Computed values

According to r2SCAN meta-GGA, Si: the Si(001) surface with 1 B, 2 P and 1 H added, structure 17d547 has an energy referenced to the starting point of -2.08 eV.